Simulation summary

1. In4SbAsP2 in #111: DFT (PBE) density 5.031 g/cm³, mean distance to the nearest neighbour 2.652 Å, lattice constant a 6.181 Å, lattice constant c 6.203 Å, mean distance from Sb to its 4 nearest neighbours 2.794 Å, mean distance from P to its 4 nearest neighbours 2.622 Å
2. HfSi2N4 in #6: DFT (PBEsol) density 5.721 g/cm³, mean distance to the nearest neighbour 1.788 Å, lattice constant a 7.748 Å, lattice constant b 3.060 Å, lattice constant c 7.807 Å, β of the conventional cell 114.3 °
3. ordered Sn0.125Ge0.25Si0.625 in #8: DFT (PBEsol) density 3.761 g/cm³, mean distance to the nearest neighbour 2.392 Å, mean distance from Sn to its 4 nearest neighbours 2.555 Å, mean distance from Ge to its 4 nearest neighbours 2.443 Å
4. Y3FeCu in #176: DFT (PBEsol) density 5.827 g/cm³, mean distance to the nearest neighbour 2.791 Å, lattice constant a 7.564 Å, lattice constant c 4.442 Å, mean distance from Cu to its 2 nearest neighbours 2.221 Å, mean distance from Fe to its 2 nearest neighbours 2.964 Å
5. Cd2HfZrO6 in #146: DFT (PBEsol) density 7.686 g/cm³, mean distance to the nearest neighbour 2.086 Å, lattice constant a 5.537 Å, mean distance from Zr to its 6 nearest neighbours 2.106 Å, mean distance from Hf to its 6 nearest neighbours 2.084 Å
6. Sc3Ga5BAl3N12 in #157: r2SCAN meta-GGA density 4.540 g/cm³, mean distance to the nearest neighbour 1.874 Å, lattice constant a 5.518 Å, lattice constant c 10.31 Å, mean distance from Ga to its 4 nearest neighbours 1.974 Å, mean distance from B to its 4 nearest neighbours 1.666 Å
7. HfSn3Se2S6 in C2/m: r2SCAN+D3(BJ) density 5.142 g/cm³, mean distance to the nearest neighbour 2.581 Å, lattice constant a 12.81 Å, lattice constant b 7.381 Å, lattice constant c 6.043 Å, β of the conventional cell 90.48 °
8. ZrGeSi4N8 in #6: DFT (PBEsol) density 3.907 g/cm³, mean distance to the nearest neighbour 1.763 Å, lattice constant a 7.860 Å, lattice constant b 3.010 Å, lattice constant c 7.891 Å, β of the conventional cell 117.9 °
9. ordered Si0.375Ge0.625 in #215: DFT (PBE) density 4.155 g/cm³, mean distance to the nearest neighbour 2.434 Å, lattice constant a 5.634 Å, mean distance from Ge to its 4 nearest neighbours 2.446 Å, mean distance from Si to its 4 nearest neighbours 2.429 Å
10. Ru2NbVO8 in #71: DFT (PBEsol) density 6.263 g/cm³, mean distance to the nearest neighbour 1.934 Å, lattice constant a 5.798 Å, lattice constant b 6.580 Å, lattice constant c 6.587 Å, mean distance from Nb to its 6 nearest neighbours 1.992 Å
11. Sb4Se3SI4 in #6: DFT (PBEsol) density 5.291 g/cm³, mean distance to the nearest neighbour 2.790 Å, lattice constant a 9.454 Å, lattice constant b 4.091 Å, lattice constant c 10.26 Å, β of the conventional cell 90.33 °
12. CaMgF4 in #59: DFT (PBE) density 3.195 g/cm³, mean distance to the nearest neighbour 2.165 Å, lattice constant a 3.825 Å, lattice constant b 5.248 Å, lattice constant c 7.271 Å, mean distance from Mg to its 8 nearest neighbours 2.219 Å
13. InW3 in #225: DFT (PBE) density 16.13 g/cm³, mean distance to the nearest neighbour 2.814 Å, lattice constant a 6.499 Å, mean distance from W to its 8 nearest neighbours 2.814 Å, mean distance from In to its 8 nearest neighbours 2.814 Å
14. Al2SbBi in P4mm: PBE+D3(BJ) density 6.010 g/cm³, mean distance to the nearest neighbour 2.795 Å, mean distance from Al to its 12 nearest neighbours 3.363 Å
15. ordered LiBr0.5Cl0.5 in #123: DFT (PBEsol) density 2.965 g/cm³, mean distance to the nearest neighbour 2.621 Å, mean distance from Cl to its 6 nearest neighbours 2.625 Å, mean distance from Br to its 6 nearest neighbours 2.625 Å
16. Bi2Sb2Te3Se3 in #6: PBE+D3(BJ) density 7.101 g/cm³, mean distance to the nearest neighbour 2.914 Å, lattice constant a 7.219 Å, lattice constant b 4.208 Å, lattice constant c 10.09 Å, β of the conventional cell 102.2 °
17. Cs3RbLi2In2Cl12 in #160: r2SCAN meta-GGA density 3.440 g/cm³, mean distance to the nearest neighbour 2.755 Å, lattice constant a 7.300 Å, lattice constant c 36.18 Å, mean distance from Cs to its 12 nearest neighbours 3.680 Å, mean distance from Rb to its 12 nearest neighbours 3.674 Å
18. K2Hg7 in #164: DFT (PBEsol) density 9.934 g/cm³, mean distance to the nearest neighbour 3.105 Å, mean distance from K to its 18 nearest neighbours 3.784 Å
19. TaNbO5 in #26: r2SCAN meta-GGA density 4.869 g/cm³, mean distance to the nearest neighbour 1.855 Å, lattice constant a 3.557 Å, lattice constant c 12.16 Å, mean distance from Ta to its 5 nearest neighbours 1.928 Å, mean distance from Nb to its 5 nearest neighbours 1.926 Å
20. GaScIn2O6 in R3: DFT (PBEsol) density 6.254 g/cm³, mean distance to the nearest neighbour 2.032 Å, lattice constant a 5.335 Å, lattice constant c 14.23 Å, mean distance from In to its 6 nearest neighbours 2.194 Å, mean distance from Sc to its 6 nearest neighbours 2.119 Å
21. Sr3ZrHfTiO9 in #38: r2SCAN meta-GGA density 5.987 g/cm³, mean distance to the nearest neighbour 2.135 Å, lattice constant a 4.065 Å, lattice constant b 5.732 Å, lattice constant c 17.25 Å, mean distance from Ti to its 6 nearest neighbours 1.975 Å
22. YAlIn2 in #123: DFT (PBE) density 6.169 g/cm³, mean distance to the nearest neighbour 3.188 Å, mean distance from Al to its 12 nearest neighbours 3.204 Å, mean distance from In to its 12 nearest neighbours 3.204 Å
23. Zr3NbB8 in #191: DFT (PBE) density 6.264 g/cm³, mean distance to the nearest neighbour 2.047 Å, lattice constant a 6.304 Å, lattice constant c 3.490 Å, mean distance from Zr to its 12 nearest neighbours 2.525 Å, mean distance from Nb to its 12 nearest neighbours 2.509 Å
24. Ag5Cl3IBr in Imm2: DFT (PBEsol) density 6.419 g/cm³, mean distance to the nearest neighbour 2.738 Å, lattice constant a 3.995 Å, lattice constant b 5.637 Å, lattice constant c 19.59 Å, mean distance from I to its 6 nearest neighbours 2.904 Å